r2SCAN gives cleavage through a sheet of Bi on Si sites in the (111) plane of Si (space group Fd-3m) (1.95 Bi per nm² or 1 per 4 primitive cells of the plane, neutral cell, cut between atomic planes 2.36 Å apart) (remark: not checked against measurements) a change in rigid work of separation per Bi atom relative to the pure crystal of -1.77 eV, a maximum traction under rigid separation of 18.6 GPa and a peak traction change Δσ_max/σ_max,0 relative to the pure crystal of -16.3 %.